Sn7Y2La (Cmmm) by r2SCAN => principal EFG component Vzz at the La site 0.92 ×10²¹ V/m², asymmetry parameter η of the La EFG tensor 0.99, magnitude of the La quadrupole coupling constant 4.58 MHz, max. NQR freq. (La) 0.879 MHz, principal EFG component Vzz at the Y site 0.49 ×10²¹ V/m², asymmetry parameter η of the Y EFG tensor 0.88
Sc2ZrIr (Cmcm) by r2SCAN => principal EFG component Vzz at the Sc site -2.36 ×10²¹ V/m², asymmetry parameter η of the Sc EFG tensor 0.71, magnitude of the Sc quadrupole coupling constant 12.5 MHz, max. NQR freq. (Sc) 2.54 MHz, principal EFG component Vzz at the Zr site -8.55 ×10²¹ V/m², asymmetry parameter η of the Zr EFG tensor 0.97
CoLi3Na3F8 (C2/m) by r2SCAN+U => principal EFG component Vzz at the Co site 10.6 ×10²¹ V/m², asymmetry parameter η of the Co EFG tensor 0.16, magnitude of the Co quadrupole coupling constant 107 MHz, max. NQR freq. (Co) 23.0 MHz
ZrMg2Sc (P4mm) by r2SCAN => principal EFG component Vzz at the Sc site 0.63 ×10²¹ V/m², asymmetry parameter η of the Sc EFG tensor 0.00, magnitude of the Sc quadrupole coupling constant 3.37 MHz, max. NQR freq. (Sc) 0.722 MHz, principal EFG component Vzz at the Zr site 4.04 ×10²¹ V/m², asymmetry parameter η of the Zr EFG tensor 0.00
CuBiCsBr5 (C2/c) by r2SCAN+rVV10 => principal EFG component Vzz at the Cs site 7.65 ×10²¹ V/m², asymmetry parameter η of the Cs EFG tensor 0.13, magnitude of the Cs quadrupole coupling constant 0.634 MHz, max. NQR freq. (Cs) 0.136 MHz, principal EFG component Vzz at the Bi site 16.0 ×10²¹ V/m², asymmetry parameter η of the Bi EFG tensor 0.23
Al5NbSc6 (Immm) by r2SCAN => principal EFG component Vzz at the Nb site -3.92 ×10²¹ V/m², asymmetry parameter η of the Nb EFG tensor 0.88, magnitude of the Nb quadrupole coupling constant 30.3 MHz, max. NQR freq. (Nb) 4.72 MHz
InBa2F7 (P2_1/c) by r2SCAN => principal EFG component Vzz at the In site -3.16 ×10²¹ V/m², asymmetry parameter η of the In EFG tensor 0.89, magnitude of the In quadrupole coupling constant 59.1 MHz, max. NQR freq. (In) 9.19 MHz
InNaCs2P2 (Ibam) by r2SCAN+rVV10 => principal EFG component Vzz at the P site -5.49 ×10²¹ V/m², asymmetry parameter η of the P EFG tensor 0.07
Sc2YTe4 (C2/m) by r2SCAN+rVV10 => principal EFG component Vzz at the Y site -4.57 ×10²¹ V/m², asymmetry parameter η of the Y EFG tensor 0.12, principal EFG component Vzz at the Sc site -1.42 ×10²¹ V/m², asymmetry parameter η of the Sc EFG tensor 0.03, magnitude of the Sc quadrupole coupling constant 7.54 MHz, max. NQR freq. (Sc) 1.62 MHz
Nb5Ir4Zn (P4/mmm) by r2SCAN => principal EFG component Vzz at the Zn site -2.76 ×10²¹ V/m², asymmetry parameter η of the Zn EFG tensor 0.00, magnitude of the Zn quadrupole coupling constant 8.14 MHz, max. NQR freq. (Zn) 2.44 MHz
HfTi2Ga2 (P4/mbm) by r2SCAN => principal EFG component Vzz at the Hf site 1.16 ×10²¹ V/m², asymmetry parameter η of the Hf EFG tensor 0.00, magnitude of the Hf quadrupole coupling constant 94.9 MHz, max. NQR freq. (Hf) 20.3 MHz, principal EFG component Vzz at the Ti site -2.70 ×10²¹ V/m², asymmetry parameter η of the Ti EFG tensor 0.42
Rh2La2GeSi (P4mm) by r2SCAN => principal EFG component Vzz at the Rh site -5.15 ×10²¹ V/m², asymmetry parameter η of the Rh EFG tensor 0.16, principal EFG component Vzz at the Ge site -0.93 ×10²¹ V/m², asymmetry parameter η of the Ge EFG tensor 0.00, magnitude of the Ge quadrupole coupling constant 4.39 MHz, max. NQR freq. (Ge) 0.732 MHz
Fe2Sb (I4/mmm) by r2SCAN => principal EFG component Vzz at the Sb site -9.75 ×10²¹ V/m², asymmetry parameter η of the Sb EFG tensor 0.00, magnitude of the Sb quadrupole coupling constant 128 MHz, max. NQR freq. (Sb) 38.4 MHz
ZnRh3Sr2 (R-3m) by r2SCAN => principal EFG component Vzz at the Zn site -7.66 ×10²¹ V/m², asymmetry parameter η of the Zn EFG tensor 0.00, magnitude of the Zn quadrupole coupling constant 22.6 MHz, max. NQR freq. (Zn) 6.78 MHz
Zn5AgCa2 (Cmcm) by r2SCAN => principal EFG component Vzz at the Ag site 10.8 ×10²¹ V/m², asymmetry parameter η of the Ag EFG tensor 0.63
Ag8GaAl2 (C2/m) by r2SCAN => principal EFG component Vzz at the Ga site -1.59 ×10²¹ V/m², asymmetry parameter η of the Ga EFG tensor 0.57, magnitude of the Ga quadrupole coupling constant 6.58 MHz, max. NQR freq. (Ga) 3.46 MHz, principal EFG component Vzz at the Al site -0.62 ×10²¹ V/m², asymmetry parameter η of the Al EFG tensor 0.23
NaLi2PdF8 (P2/m) by r2SCAN => principal EFG component Vzz at the Na site -1.18 ×10²¹ V/m², asymmetry parameter η of the Na EFG tensor 0.32, magnitude of the Na quadrupole coupling constant 2.97 MHz, max. NQR freq. (Na) 1.51 MHz, principal EFG component Vzz at the Li site 0.042 ×10²¹ V/m², asymmetry parameter η of the Li EFG tensor 0.50
GaCa2SrO (P4/mmm) by r2SCAN => principal EFG component Vzz at the Sr site -2.71 ×10²¹ V/m², asymmetry parameter η of the Sr EFG tensor 0.00, magnitude of the Sr quadrupole coupling constant 20.0 MHz, max. NQR freq. (Sr) 3.34 MHz, principal EFG component Vzz at the Ca site -4.58 ×10²¹ V/m², asymmetry parameter η of the Ca EFG tensor 0.17
Ni15NbGe4 (P4/mmm) by r2SCAN => principal EFG component Vzz at the Nb site 2.77 ×10²¹ V/m², asymmetry parameter η of the Nb EFG tensor 0.00, magnitude of the Nb quadrupole coupling constant 21.4 MHz, max. NQR freq. (Nb) 3.57 MHz
CoFeAlO4 (P41) by r2SCAN+U => principal EFG component Vzz at the Al site 0.31 ×10²¹ V/m², asymmetry parameter η of the Al EFG tensor 0.18, magnitude of the Al quadrupole coupling constant 1.10 MHz, max. NQR freq. (Al) 0.329 MHz
Ru5WY2B2 (P4/mbm) by r2SCAN => principal EFG component Vzz at the Y site 11.5 ×10²¹ V/m², asymmetry parameter η of the Y EFG tensor 0.40, principal EFG component Vzz at the W site -6.28 ×10²¹ V/m², asymmetry parameter η of the W EFG tensor 0.00, principal EFG component Vzz at the B site -0.10 ×10²¹ V/m², asymmetry parameter η of the B EFG tensor 0.48
Sn2Pt3Ge2 (C2/m) by r2SCAN => principal EFG component Vzz at the Sn site -5.34 ×10²¹ V/m², asymmetry parameter η of the Sn EFG tensor 0.01, principal EFG component Vzz at the Ge site -5.99 ×10²¹ V/m², asymmetry parameter η of the Ge EFG tensor 0.43, magnitude of the Ge quadrupole coupling constant 28.4 MHz, max. NQR freq. (Ge) 4.66 MHz
SnAl2AgBa (I4mm) by r2SCAN => principal EFG component Vzz at the Ba site 4.25 ×10²¹ V/m², asymmetry parameter η of the Ba EFG tensor 0.00, magnitude of the Ba quadrupole coupling constant 24.3 MHz, max. NQR freq. (Ba) 12.1 MHz, principal EFG component Vzz at the Ag site 0.10 ×10²¹ V/m², asymmetry parameter η of the Ag EFG tensor 0.00
Hg4Se3S (Pmn21) by r2SCAN+rVV10 => principal EFG component Vzz at the S site -0.33 ×10²¹ V/m², asymmetry parameter η of the S EFG tensor 0.50, magnitude of the S quadrupole coupling constant 0.554 MHz, max. NQR freq. (S) 0.288 MHz